Calculated properties

## Fe5Pt2Pd2Ni (#99)
EAM (force field) results
shear modulus (Hill average): 50.96 GPa
Young's modulus (Hill average): 139.7 GPa
elastic constant C11: 268.0 GPa
elastic constant C12: 120.8 GPa
elastic constant C13: 169.3 GPa
elastic constant C33: 184.0 GPa

## Cs4Fe2O5 (C2/c), neutral Cs vacancy (6-fold site), 44-atom cell, from the pure elements
r2SCAN+rVV10 results
remark: not the ground state; doubtful: it includes the strain energy of another functional's geometry
formation energy: 2.58 eV

## Ti6IrCu (Pm-3)
SCAN+rVV10 results
density of states within about 0.4 eV of the Fermi level: 1.266 states/eV per atom

## CaIn2Ir4Ge4 (#121), (100) facet, 10.3-Å-thick slab
r2SCAN+D3(BJ) results
work function: 4.61 eV